Simulation summary

Al2InB2N5 (Imm2) by r²SCAN (remark: doubtful) → mean electron mass 0.46 m_e
LiBiS (P21/m) by r2SCAN+rVV10 → volume 24.3 Å³/atom
AgSc2Si2 (P4/mbm) by PET-OMAD-S (machine-learned potential) → bulk modulus 97 GPa
Sr3BaH4P4 (Imm2) by HSE → theoretical smallest direct gap 2.015 eV, hole mass (harmonic mean over directions) 0.568 m_e
Zn2Cu4Si2Se5S3 (P1) by r²SCAN → lattice constant a 6.297 Å, lattice constant b 6.660 Å, lattice constant c 7.584 Å, density 4.867 g/cm³, mean distance to the nearest neighbour 2.250 Å, shortest distance from Cu to its first shell of neighbours 2.258 Å
Lu6TeO12 (R-3) by mBEEF (remark: doubtful: it includes the strain energy of another functional's geometry) → energy of formation -3.37 eV/atom
Sb4Se3 (R-3m), +2% [1-100] uniaxial strain by rVV10 (remark: without LO-TO splitting) → top optical phonon 178 cm-1
Al4P3As (P-4m2), -1.6% [100] uniaxial strain by r²SCAN → lowest optical phonon at the zone centre (negative if imaginary) 101.7 cm⁻¹, mean lattice thermal conductivity at 300 K 54.91 W/(m K), lattice thermal conductivity across the c axis at 300 K 62.11 W/(m K), lattice thermal conductivity along the c axis at 300 K 40.50 W/(m K), mean lattice thermal conductivity at 300 K with a single isotope of each element 54.91 W/(m K)